| crystal | symmetry | case | method | ionization potential [eV] |
|---|---|---|---|---|
| hafnium silicate (HfSiO4) | #31 | (100) facet, film thickness 7.5 Å | DFT (PBEsol) | 6.21 |